CdMgO₄Zn₂ (space group Cmmm, #65), +1.5% shear strain between [010] and [001]
functional: DD-RSH-CAM
remark: doubtful: differences from other cells or methods may come from unequal k-meshes, smearings or other settings
calculated band gap: 3.5 eV